Simulation summary

When tetragonal Cd2OS (I-42d, no. 122) is calculated with HSE06, the formation energy is -0.85 eV atom⁻¹.
We ran r2SCAN on cubic Ta3SiGe4 (P-43m, no. 215) and found that its formation energy is 0.85 eV atom⁻¹.
We ran HSE06 on FeCo4 (I4/m) (remark: doubtful: it includes the strain energy of another functional's geometry) and found that its formation energy is -0.29 eV atom⁻¹.
We ran MACE-MPA-0 (machine-learned potential) on orthorhombic Ti4Ag3Co (C222, no. 21) and found that its formation energy is 0.11 eV atom⁻¹.
We ran SCAN+rVV10 on hexagonal Zr7Hf2 (P-62m, no. 189) (remark: doubtful: it includes the strain energy of another functional's geometry) and found that its formation energy is 0.02 eV atom⁻¹.
When orthorhombic SnAuSb2 (Cmmm, no. 65) is calculated with PBEsol+D3 (remark: doubtful: it includes the strain energy of another functional's geometry), the formation energy is -0.04 eV atom⁻¹.
We ran revTPSS on trigonal Rb3Te2Se (P3, no. 143) (remark: doubtful: it includes the strain energy of another functional's geometry) and found that its formation energy is -0.94 eV atom⁻¹.
In experiments on ZnSe (F-43m), the formation enthalpy is -159.1 kJ/mol (298 K). We ran PBEsol on rhombohedral zinc(II) selenide (ZnSe) (R3m, no. 160) and found that its formation energy is -0.67 eV atom⁻¹.